Calculated properties

According to r2SCAN+rVV10, P212121 As2O5(100) on I-42d CuInTe2(001) has a shortest distance across the interface of 2.13 angstrom.